Computed values

- Hg₂Be₄Se₃Te₃ [P3m1]: PBEsol bulk modulus B 57 GPa
- Ti₅Ru₃ [Im3̄m]: r2SCAN bulk modulus B 190 GPa
- Pb₃HgTe₄ [P4/mmm]: PET-MAD-S 1.6 (machine-learned potential) bulk modulus B 39 GPa
- AgSbF6 [Fm-3m]: PBEsol bulk modulus B 33 GPa